compound & symmetry & case & functional & result \\
\hline
ordered CuS$_{0.625}$Se$_{0.375}$ & P3m1 & - & DFT (PBEsol) & density of states N(E) averaged over approximately E$_F$ ± 0.4 eV 0.764 states/eV per atom \\
Ti$_2$CO$_2$ & I$\bar{4}$m2 & under 12 GPa pressure & GW (G0W0@PBE) & calculated lowest direct bandgap 1.276 eV \\